rhombohedral Y-Ni-Al compound Y3Ni8Al (R3m)
functional: r2SCAN
cell volume per atom: 14.3 Å^3/atom

monoclinic La-Ir-Zn compound La3Ir2Zn4 (C2/m)
functional: r2SCAN
cell volume per atom: 22.1 Å^3/atom